SevenNet-0 (machine-learned potential) run on Ni2 Sb1 Ti1 (P6_3/mmc, no. 194) finished: formation energy = -0.45 eV per atom
GGA-PBEsol run on As2 Ba1 Co2 (I4/mmm, no. 139), +1.5% biaxial strain in the (001) plane finished: magnetic moment = 0.13 μB per atom
SevenNet-l3i5 (machine-learned potential) run on Co5Pd3 (Pm), -1% biaxial strain in the (100) plane finished: volume = 12.7 Å³ per atom
r²SCAN run on pyrite-type platinum diantimonide finished: density of states within about 0.4 eV of the Fermi level = 0.138 states/eV per atom, shear modulus (Hill average) = 69.71 GPa, Young's modulus (Hill average) = 174.8 GPa, elastic constant C11 = 244.1 GPa, elastic constant C12 = 55.77 GPa, elastic constant C44 = 56.90 GPa; vs measured: C11 = 260 GPa (pyrite, single crystal, 298 K, ultrasonic pulse-echo), C12 = 68 GPa (pyrite, single crystal, 298 K, ultrasonic pulse-echo), C44 = 59 GPa (pyrite, single crystal, 298 K, ultrasonic pulse-echo)
GGA-PBEsol run on Al1 As1 Ga2 N4 (P-4m2, no. 115), at 6 GPa finished: lattice constant a = 3.173 Å, lattice constant c = 9.293 Å, density = 5.277 g/cm³, mean distance to the nearest neighbour = 1.938 Å, shortest distance from As to its first shell of neighbours = 2.126 Å, longest distance from As to its first shell of neighbours = 2.126 Å
DFT-LDA run on C3 Ge1 Sn2 (P3m1, no. 156) finished: volume = 14.4 Å³ per atom
GGA-PBEsol run on Hf2 N2 O1 (C2/c, no. 15), -3% biaxial strain in the (001) plane, other dimensions held (remark: doubtful) finished: hole mass (harmonic mean over directions) = 0.647 m_e
GGA-PBEsol run on ordered AlAs0.5Sb0.5 (P3m1, no. 156) finished: volume = 26.0 Å³ per atom